Calculated properties

MACE-MPA-0 (machine-learned potential) predicts that Co7Sn (space group Fm-3m) has a volume of 12 Å^3/atom.

r²SCAN+D3(BJ) gives C8H26Al2N4 (space group P-1) (+2% biaxial strain in the (001) plane) an orientationally averaged effective hole mass (harmonic average) of 3.191 m₀, an E_strain of 0.313 meV per atom and a half-trace of the in-plane stress tensor (compression negative) of 0.340 GPa.

r²SCAN gives NiCu6Al (space group P4/mmm) an electronic density of states near the Fermi level (within about 0.2 eV) of 0.404 states/eV per atom, a Voigt–Reuss–Hill shear modulus of 62.24 GPa, a Young's modulus (Voigt–Reuss–Hill average) of 165.9 GPa, a second-order elastic constant C11 of 206.0 GPa, a second-order elastic constant C12 of 144.2 GPa and a second-order elastic constant C13 of 144.6 GPa.

mBEEF gives MgAu2SiSe4 (space group I-42m) an orientationally averaged effective hole mass (harmonic average) of 0.146 m₀.

PET-OMat-S (machine-learned potential) gives Mo5CrN6 (space group C2/m) a volume of 10 Å^3/atom.

MACE-MPA-0 (machine-learned potential) gives V5Mn4Cu (space group P4/mmm) a Voigt–Reuss–Hill shear modulus of 68.63 GPa, a Young's modulus (Voigt–Reuss–Hill average) of 183.8 GPa, a second-order elastic constant C11 of 348.1 GPa, a second-order elastic constant C12 of 138.2 GPa, a second-order elastic constant C13 of 154.4 GPa and a second-order elastic constant C33 of 196.1 GPa.

HSE12s gives Pt2S2SeTe (space group P2_1/m) a calculated band gap E_g of 0.0 eV.

PBEsol gives MgNa2SiSe4 (space group I-42m) a mass density of 3.154 g/cm³, an avg. NN distance r_NN of 2.463 Å, a lattice parameter along the a axis of 5.687 Å, a unit-cell parameter c of 13.49 Å and an avg. NN distance at the Na site (4 neighbors) of 2.827 Å.

mTASK gives Ag2SnCl6 (space group R-3) ((0001) in-plane biaxial strain of -1%) an electron effective mass m* of 1.32 m₀.

PET-MAD-S 1.6 (machine-learned potential) predicts that La2CuAu3Sb4 (space group P-4m2) has a second-order elastic constant C11 of 91.33 GPa, a second-order elastic constant C12 of 94.78 GPa, a second-order elastic constant C13 of 84.58 GPa, a second-order elastic constant C33 of 100.2 GPa and a second-order elastic constant C44 of 15.29 GPa.

HSE06 gives PbGe3Te4 (space group Cm) a volume of 30 Å^3/atom.

r²SCAN+rVV10 predicts that ScTaCo (space group P4/nbm) has an electronic density of states near the Fermi level (within about 0.4 eV) of 1.045 states/eV per atom.